DFT results

With HSE, we obtain for Al2In2As2PSb in Cm an energy relative to the composition-weighted average of In2Al2P3Sb and In2Al2As3Sb in their Cm forms of 1.450 meV/atom.